At the DFT-r2SCAN level, the (0001) surface of Sc3MgAu4 [R-3m] shows an electron work function of 3.88 eV.
At the G0W0 with the Bethe-Salpeter equation (from r2SCAN) level, rubidium tellurate (Rb2TeO4) [No. 14] shows a computed optical bandgap at the G0W0/BSE level of 3.92 eV, a G0W0-BSE energy of the first direct exciton of 3.92 eV and a S1 exciton binding energy on the G₀W₀ band structure of 1.16 eV.
According to DFT-HSE06, CaO6Sr5 [No. 12] has an E_f of -2.79 eV per atom.
According to HSE06, with r2SCAN's spin-orbit correction, CdMgP4Sn2 [No. 82] has a computed bandgap of the photodiode absorber of 1.66 eV.
At the DFT-r2SCAN level, B20 nickel monosilicide [No. 198] shows a net spin moment of 0.00 Bohr magnetons per atom.
According to DFT-r2SCAN, HfMgN2 [No. 141] has a Debye velocity vD of 4.70 km/s, a maximum sound velocity over all directions of 7.44 km/s, a lowest elastic wave velocity along any direction of 3.67 km/s, a characteristic acoustic impedance of the polycrystalline material of 59.8 MRayl and a κ_min (Cahill, 300 K) of 1.37 W m⁻¹ K⁻¹.
At the r2SCAN+rVV10 level, barium triselenide (BaSe3) [No. 41] shows an E_f of -1.20 eV per atom.
At the DFT-r2SCAN level, the Cu8Ni4Y (112) surface [No. 139] (no spin) shows a surface energy per unit area of 1.85 J/m2.